Formula, Symmetry, Case, Theory, Remark, Result, measured
ordered Hg0.5Zn0.5S0.5Se0.5, #160, -, HSE06, -, calculated widest DOS gap near the Fermi level E_F 0.876 eV; calculated E_gap (HOMO-LUMO) 0.876 eV, -
Ga3AlAs4, P-4m2, -, HSE06, -, calculated widest DOS gap near the Fermi level E_F 1.667 eV; calculated E_gap (HOMO-LUMO) 1.667 eV, "Ga0.75Al0.25As (alloy, F-43m): band gap = 1.81 eV (film, 300 K, direct, reflectivity)"
CuMoTi6, #139, -, r²SCAN, -, atomic volume 16 Å³/atom, -
Ni3Co3IrMo, #115, "Al-for-Ni substitution (next to 4 Co, 4 Ir and 4 Ni), 1 out of 12", r²SCAN, doubtful, net magnetic moment of the simulation cell (spin only) 22.75 μ_B, -
AuMg2, #62, "neutral Mg-on-Au antisite, 24-atom simulation cell, Au-rich chemical potentials", PET-OMAD-S (machine-learned potential), -, ΔE_f 2.5 eV, -
AlIrBaO6, #149, -, HSE06, -, calculated widest DOS gap near the Fermi level E_F 1.003 eV; calculated E_gap (HOMO-LUMO) 1.003 eV, -
Ga2PtCo2IrMn2, #115, -, PBEsol+DMFT, -, largest paramagnetic-state d-shell local moment at long times 3.655 μ_B; maximum instantaneous local moment of a d shell 3.801 μ_B, -
ZnMg3Ca, #11, -, HSE06, doubtful: it includes the strain energy of another functional's geometry, ΔH_f -0.1 eV atom⁻¹, -
InKH, #166, "Sr-for-K substitution, 1 out of 8", r²SCAN, -, unit-cell parameter a 5.147 Å; cell length c 20.64 Å; average bond length at the dopant site (4 nearest neighbors) 2.721 Å; relative change in volume per atom -0.179 %, -
NbTa8, I4/mmm, -, r²SCAN, -, "near-Fermi-level density of states (DOS, window half-width ≈ 0.4 eV) 1.295 states/eV per atom", -
Pt3SSe2Te3, #8, "two-dimensional (2D) nanosheet, 1 layer thick", r2SCAN+rVV10, -, cleavage energy 0.5 J/m2, -
Co2AlSi2, P-3m1, "(10-10) surface, 6.7 Å film", PBEsol, -, work function Φ 4.8 eV, -
Pt3SnS8, #10, "two-dimensional (2D) nanosheet, thickness of 2 layers", HSE12s, -, calculated minimum direct energy gap 2.342 eV, -
Ir2HfSc, #123, "Ta-for-Sc substitution, 1 out of 8", r2SCAN+SOC, doubtful, "near-Fermi-level density of states (DOS, window half-width ≈ 0.4 eV) 0.595 states/eV per atom", -
ScCu5Ga7, Cm, "Si substituting for Ga (next to 4 Cu, 9 Ga and 1 Sc), 1 in 14", PBEsol, -, substitutional energy 0.4 eV, -
germanium diarsenide, #55, "two-dimensional (2D) nanosheet, 1 layer thick", r2SCAN+D3(BJ)-ATM, -, cleavage energy 0.3 J/m2, -